Computed values

[r²SCAN with spin–orbit coupling] monoclinic Ni2Rh (C2/c): orbital magnetic moment of rhodium with spins along [1 0 0.14] = 0.058 Bohr magnetons, Rh orbital magnetic moment (spin quantization axis along b) = 0.059 Bohr magnetons
[r²SCAN+rVV10] orthorhombic KZnAuSe2 (Cmme): zz component of the Au electric-field-gradient tensor in its principal axis system = -43.3 ×10²¹ V/m², Au quadrupolar asymmetry parameter η_Q = 0.74, modulus of the gold nuclear quadrupole coupling e²Qq/h = 573 MHz, highest zero-field quadrupole resonance frequency of the Au nuclei = 311 MHz
[r2SCAN] orthorhombic Mg2RhIrO8 (Cmmm): Ir rms displacement from equilibrium along a, ⟨u_a²⟩^(1/2), at 298 K = 0.054 Å, u_rms(Ir) along b at 298 K = 0.056 Å, 298 K rms displacement ⟨u_c²⟩^(1/2) of iridium atoms = 0.049 Å, O rms displacement from equilibrium along a, ⟨u_a²⟩^(1/2), at 298 K = 0.076 Å, u_rms(O) along b at 298 K = 0.082 Å, 298 K rms displacement ⟨u_c²⟩^(1/2) of oxygen atoms = 0.070 Å
[r2SCAN] trigonal Pd3AuSn2 (P-3m1): zz component of the Au electric-field-gradient tensor in its principal axis system = -7.97 ×10²¹ V/m², Au quadrupolar asymmetry parameter η_Q = 0.00, modulus of the gold nuclear quadrupole coupling e²Qq/h = 105 MHz, highest zero-field quadrupole resonance frequency of the Au nuclei = 52.7 MHz